Formula & System & Functional & Remark & Fermi level, counted upwards from the conduction band minimum, at which the ion takes two electrons and parts into a neutral O vacancy and a distant ion (charge +1) [eV] \\
\hline
F_O in amorphous In-Ga-Zn-O (In:Ga:Zn = 4:2:3) & site-averaged value & DD-PBE0 & a learned potential made the glass; not checked against measurements; some of the neutral vacancies are shallow in r2SCAN, and may ionise in a larger cell & 0.31 \\
chlorine incorporated in place of oxygen in an amorphous In-Zn-O network (In-to-Zn ratio of 1 to 3) & O site with Zn–O = 2.02 Å and In–O = 2.11, 2.11, 2.45 Å before defect formation & HISS & a learned potential made the glass; not checked against measurements; one site in one model & 0.47 \\